SiMe2Cl2 adsorbed on bare monoclinic ZrO2(-111), undissociated, 0.75 molecules/nm²
functional: r²SCAN+rVV10
remark: at best metastable, as a reacted form is lower in r2SCAN+rVV10
net Bader charge on the adsorbate: 0.03 e
vacuum level shift on adsorption: -0.85 eV

alpha-aluminum(III) oxide (R-3c), complex of C substituting for O and Cl substituting for O, charge 0, spin 1/2, about C1 symmetry, nucleus: Al with 3 O at 1.76 to 1.87 Å, 1 C at 1.97 Å and 1 Cl at 2.19 Å, 1.97 Å from the atom with the most spin
functional: DD-PBE0 on HSE06 geometries
remark: the isotropic part lacks core polarization
isotropic ²⁷Al hyperfine coupling a: 37.7 MHz
axial ²⁷Al hyperfine coupling b (A∥ = a + 2b): 5.08 MHz

gallium mononitride, Pt substituting for Ga, charge +2, spin 1/2, about Cs symmetry, nucleus: Ga with 4 N at 1.92 to 2.01 Å, 3.21 Å from the atom with the most spin, mean of 4 alike
functional: DFT-HSE06
remark: the isotropic part lacks core polarization
isotropic ⁶⁹Ga hyperfine coupling a: -17.5 MHz
axial ⁶⁹Ga hyperfine coupling b (A∥ = a + 2b): -0.78 MHz

amorphous multicomponent oxide with In, Ga and Zn cations in a mole ratio of 2:1:2, O atom (bonded to 2 Ga and 2 Zn; 3.55 Å from the defect) at an O vacancy holding one H (charge -1; as H on metal; the missing O was bonded to 1 In, 1 Ga and 1 Zn; nearest metals Ga at 1.8 Å, Zn at 1.9 Å, Zn at 2.5 Å, In at 2.7 Å and Ga at 3.6 Å)
functional: LAK on r²SCAN geometries
remark: such values missed their lab check; a learned potential made the glass; it may ionize in a larger cell; metals trap two of the electrons, and in HSE06 such forms are almost never as stable as charge +1; the sign means little, as η is near 1
quadrupole coupling C_Q of ¹⁷O: 2.30 MHz

diffusion of nitrogen atoms along the Σ9 coincidence-site-lattice symmetric tilt boundary (221)[1-10] in fcc iridium
functional: DFT-r2SCAN
remark: this method missed its lab check
migration barrier of the interstitial N (along [1-10]): 0.69 eV
migration barrier of the interstitial N (along [11-4]): 1.87 eV

α-cristobalite SiO2(101) surface with 4.9 single silanol groups per nm², Cl atom (in CH3Cl3W; bonded to W; accepting an H bond from O; one of 3 alike) of the adsorbed product of the step O-WCl4* + AlMe3 → O-WMeCl3* + AlMe2Cl (earlier: WCl5 binds at O-H and loses Cl as HCl), θ = 0.61 nm⁻²
functional: PBEsol ΔSCF on r²SCAN+rVV10 geometries
remark: not checked against measurements; the product may have lower forms
core-level Cl 2p3/2 binding-energy shift (relative to Cl bonded to H in gaseous HCl): -2.93 eV

monoclinic HfO2 (P21/c), vacancy of Hf next to interstitial H, net spin 0 μB at charge -1 and 1 μB at charge -2, in a metastable form at charge -2
functional: DD-r²SCAN
remark: one charge is never the lowest (negative U); one vibration describes it poorly; from an extrapolated curve; such values missed their lab check
Huang Rhys factor (charge -1, from the geometry of charge -2): 36

MgZnO2 in space group Pmc2₁ with 3.12% Nb substitution on the Zn sublattice, 6.6×10²⁰ cm⁻³, ordered alloy, neutral dopants in a periodic supercell, undoped r2SCAN lattice parameters, without SOC
functional: LAK on r²SCAN geometries
remark: not checked against measurements
mean energy of the lowest majority-spin Nb d level in the conduction band (above the valence band edge): 2.87 eV
bottom of the lowest majority-spin Nb d level in the conduction band (above the valence band edge): 2.86 eV
top of the lowest majority-spin Nb d level in the conduction band (above the valence band edge): 2.88 eV
filling of the lowest majority-spin Nb d level in the conduction band: 100 %
share on Nb of the lowest majority-spin Nb d level in the conduction band: 81 %